Calculated properties

Compound	Symmetry	Case	Method	Remark	Result
CoSi2	Fm-3m	free-standing 0.71 nm thick (100) film, 5 atomic layers, both faces Si-terminated, 300 K, current along [011]	PBEsol on rescaled r²SCAN geometries	not checked against measurements	ballistic electrical conductance per unit width with a rigid -0.2 eV shift of the Fermi level 8.07 G₀/nm; ballistic electrical conductance per unit width with a rigid -0.1 eV shift of the Fermi level 7.37 G₀/nm; ballistic electrical conductance per unit width with a rigid +0.1 eV shift of the Fermi level 6.46 G₀/nm; ballistic electrical conductance per unit width with a rigid +0.2 eV shift of the Fermi level 6.80 G₀/nm
cubic NiAl	Pm3̄m, #221	self-supporting film (orientation (110), thickness 1.82 nm), 9 atomic layers thick, top surface covered by an ordered fluorine overlayer at 8.6 atoms nm⁻², T = 300 K, current ∥ [11̄0]	r2SCAN	not checked against measurements	ballistic electrical conductance per unit width with a rigid -0.2 eV shift of the Fermi level 20.4 G₀/nm; ballistic electrical conductance per unit width with a rigid -0.1 eV shift of the Fermi level 19.7 G₀/nm; ballistic electrical conductance per unit width with a rigid +0.1 eV shift of the Fermi level 19.1 G₀/nm; ballistic electrical conductance per unit width with a rigid +0.2 eV shift of the Fermi level 18.3 G₀/nm
cubic IrAl	Pm3̄m, #221	self-supporting film (orientation (110), thickness 0.64 nm), 3 atomic layers thick, top surface covered by an ordered chlorine overlayer at 7.9 atoms nm⁻², T = 300 K, current ∥ [001]	RPBE on rescaled r²SCAN geometries	not checked against measurements; the adsorbed atoms are so close that they probably repel and overlap	ballistic electrical conductance per unit width with a rigid -0.2 eV shift of the Fermi level 7.30 G₀/nm; ballistic electrical conductance per unit width with a rigid -0.1 eV shift of the Fermi level 7.67 G₀/nm; ballistic electrical conductance per unit width with a rigid +0.1 eV shift of the Fermi level 6.38 G₀/nm; ballistic electrical conductance per unit width with a rigid +0.2 eV shift of the Fermi level 6.14 G₀/nm
orthorhombic NiSi	Pnma, #62	self-supporting film (orientation (001), thickness 0.84 nm), atomic layers: 12, termination: Si on Ni (both surfaces), as-cut outer layer spacing: 0.59 Å, adsorbate: H (ordered, top surface), coverage: 5.9 atoms/nm², temperature: 300 K, current direction: [010]	RPBE on rescaled r²SCAN geometries	not checked against measurements	G_ball/W 5.98 G₀/nm; ballistic electrical conductance divided by cross-section area 0.546 ×10¹⁵ S/m²; ballistic conductance per area normalized to the bulk value 0.969; ratio of electrical conductivity to that of the bulk for a common constant relaxation time 0.710
cubic CoAl	Pm3̄m, #221	self-supporting film (orientation (110), thickness 1.2 nm), 6 atomic layers thick, top surface covered by an ordered fluorine overlayer at 8.9 atoms nm⁻², T = 300 K, current ∥ [001]	RPBE on rescaled PBEsol geometries	not checked against measurements	G_ball/W 8.83 G₀/nm; ballistic electrical conductance divided by cross-section area 0.561 ×10¹⁵ S/m²; ballistic conductance per area normalized to the bulk value 1.20; ratio of electrical conductivity to that of the bulk for a common constant relaxation time 0.788; ballistic conductance ratio G/G_clean (same crystallographic direction) 0.865
Ir	Fm-3m	free-standing 1.78 nm thick (111) film, 8 atomic layers, 300 K, current along [10-1]	r2SCAN	not checked against measurements	G_ball/W 39.9 G₀/nm; ballistic electrical conductance divided by cross-section area 1.74 ×10¹⁵ S/m²; ballistic conductance per area normalized to the bulk value 0.866; ratio of electrical conductivity to that of the bulk for a common constant relaxation time 0.726
cubic Mo	Im3̄m, #229	self-supporting film (orientation (110), thickness 4.01 nm), d = 18 ML, current parallel to [001], T = 300 K	PBEsol on rescaled r²SCAN geometries	not checked against measurements	ballistic electrical conductance per unit width with a rigid -0.2 eV shift of the Fermi level 63.7 G₀/nm; ballistic electrical conductance per unit width with a rigid -0.1 eV shift of the Fermi level 64.2 G₀/nm; ballistic electrical conductance per unit width with a rigid +0.1 eV shift of the Fermi level 70.1 G₀/nm; ballistic electrical conductance per unit width with a rigid +0.2 eV shift of the Fermi level 76.2 G₀/nm
cubic Rh	Fm3̄m, #225	self-supporting film (orientation (110), thickness 0.67 nm), 5 atomic layers thick, top surface covered by an ordered nitrogen overlayer at 9.8 atoms nm⁻², T = 300 K, current ∥ [11̄0]	PBEsol on rescaled r²SCAN geometries	not checked against measurements; functionals differ widely on its moments	ballistic electrical conductance per unit width with a rigid -0.2 eV shift of the Fermi level 13.8 G₀/nm; ballistic electrical conductance per unit width with a rigid -0.1 eV shift of the Fermi level 12.7 G₀/nm; ballistic electrical conductance per unit width with a rigid +0.1 eV shift of the Fermi level 12.3 G₀/nm; ballistic electrical conductance per unit width with a rigid +0.2 eV shift of the Fermi level 11.9 G₀/nm
orthorhombic TiSi	Pnma, #62	self-supporting film (orientation (100), thickness 0.33 nm), slab of 4 atomic planes cleaved to leave Ti 0.86 Å above the underlying Si plane on each face, conduction along [010] at 300 K	r2SCAN	not checked against measurements; very sensitive to the Fermi level	ballistic electrical conductance per unit width with a rigid -0.2 eV shift of the Fermi level 2.76 G₀/nm; ballistic electrical conductance per unit width with a rigid -0.1 eV shift of the Fermi level 1.82 G₀/nm; ballistic electrical conductance per unit width with a rigid +0.1 eV shift of the Fermi level 0.995 G₀/nm; ballistic electrical conductance per unit width with a rigid +0.2 eV shift of the Fermi level 1.63 G₀/nm
RuSi	Pm-3m	free-standing 0.44 nm thick (100) film, 3 atomic layers, both faces Si-terminated, 300 K, current along [010]	PBEsol on rescaled r²SCAN geometries	not checked against measurements	ballistic electrical conductance per unit width with a rigid -0.2 eV shift of the Fermi level 4.78 G₀/nm; ballistic electrical conductance per unit width with a rigid -0.1 eV shift of the Fermi level 4.91 G₀/nm; ballistic electrical conductance per unit width with a rigid +0.1 eV shift of the Fermi level 5.46 G₀/nm; ballistic electrical conductance per unit width with a rigid +0.2 eV shift of the Fermi level 5.89 G₀/nm
cubic Ta	Im3̄m, #229	self-supporting film (orientation (110), thickness 2.34 nm), d = 10 ML, current parallel to [001], T = 300 K	r2SCAN	not checked against measurements	ballistic electrical conductance per unit width with a rigid -0.2 eV shift of the Fermi level 53.2 G₀/nm; ballistic electrical conductance per unit width with a rigid -0.1 eV shift of the Fermi level 51.1 G₀/nm; ballistic electrical conductance per unit width with a rigid +0.1 eV shift of the Fermi level 47.2 G₀/nm; ballistic electrical conductance per unit width with a rigid +0.2 eV shift of the Fermi level 44.2 G₀/nm
orthorhombic TiSi₂	Cmcm, #63	self-supporting film (orientation (001), thickness 0.53 nm), d = 3 ML, current parallel to [11̄0], T = 300 K	PBEsol on rescaled r²SCAN geometries	not checked against measurements	G_ball/W 4.60 G₀/nm; ballistic electrical conductance divided by cross-section area 0.670 ×10¹⁵ S/m²; ballistic conductance per area normalized to the bulk value 2.66; ratio of electrical conductivity to that of the bulk for a common constant relaxation time 4.25
cubic RuAl	Pm3̄m, #221	self-supporting film (orientation (110), thickness 1.9 nm), 9 atomic layers thick, top surface covered by an ordered nitrogen overlayer at 7.9 atoms nm⁻², T = 300 K, current ∥ [001]	PBEsol on rescaled r²SCAN geometries	not checked against measurements	G_ball/W 25.8 G₀/nm; ballistic electrical conductance divided by cross-section area 1.05 ×10¹⁵ S/m²; ballistic conductance per area normalized to the bulk value 0.823; ratio of electrical conductivity to that of the bulk for a common constant relaxation time 0.550
hexagonal NbSi₂	P6₂22, #180	self-supporting film (orientation (0001), thickness 0.66 nm), d = 3 ML, current parallel to [101̄0], T = 300 K	PBEsol + non-self-consistent spin-orbit coupling on rescaled r²SCAN geometries	not checked against measurements	G_ball/W 5.00 G₀/nm; ballistic electrical conductance divided by cross-section area 0.590 ×10¹⁵ S/m²; ballistic conductance per area normalized to the bulk value 1.69; ratio of electrical conductivity to that of the bulk for a common constant relaxation time 1.44
RhAl	Pm-3m	free-standing 0.21 nm thick (110) film, 1 atomic layer, 300 K, current along [1-10]	r2SCAN	not checked against measurements; magnetic here, unlike the bulk, perhaps spuriously	ballistic electrical conductance per unit width with a rigid -0.2 eV shift of the Fermi level 3.05 G₀/nm; ballistic electrical conductance per unit width with a rigid -0.1 eV shift of the Fermi level 2.82 G₀/nm; ballistic electrical conductance per unit width with a rigid +0.1 eV shift of the Fermi level 3.02 G₀/nm; ballistic electrical conductance per unit width with a rigid +0.2 eV shift of the Fermi level 3.36 G₀/nm
TaAs	I41md	free-standing 1.12 nm thick (112) film, 10 atomic layers, unlike faces with the top one Ta-terminated, 300 K, current along [11-1]	PBEsol on rescaled r²SCAN geometries	not checked against measurements; functionals differ widely on its moments	G_ball/W 2.86 G₀/nm; ballistic electrical conductance divided by cross-section area 0.198 ×10¹⁵ S/m²; ballistic conductance per area normalized to the bulk value 7.94; ratio of electrical conductivity to that of the bulk for a common constant relaxation time 3.83